Computed values

w-AlN, P-for-Al substitution, net charge +2 e by r²SCAN (remark: such values missed their lab check, which had only other elements) => initial-state Al 2p core-level binding energy shift relative to the pristine crystal, averaged over 8 atoms at 3.1 Å from the defect center (lower value of 2 inequivalent site types at that distance) 1.18 eV, aluminum 2p initial-state chemical shift in binding energy, referenced to the perfect lattice and averaged over the 4 atoms in the higher-valued of 2 distinct sets lying 3.1 Å from the centre of the defect 1.23 eV
alpha-Al2O3 (space group R-3c), Cl on O's site next to a vacancy of O, charge +1 by r²SCAN (remark: such values missed their lab check, which had only other elements) => initial-state Al 2p BE shift vs. pristine bulk (one atom, 1.3 Å from defect center) 0.45 eV, initial-state Al 2p BE shift vs. pristine bulk (one atom at 2.5 Å from the defect center, lower-valued of 2 distinct environments there) 0.44 eV, aluminum 2p initial-state chemical shift in binding energy, referenced to the perfect lattice and averaged over the 2 atoms in the higher-valued of 2 distinct sets lying 2.5 Å from the centre of the defect 0.54 eV, initial-state Al 2p BE shift vs. pristine bulk (one atom, 3.0 Å from defect center) 0.30 eV, initial-state Al 2p BE shift vs. pristine bulk (one atom, 3.3 Å from defect center) 0.47 eV, initial-state Al 2p BE shift vs. pristine bulk (one atom, 3.4 Å from defect center) 0.67 eV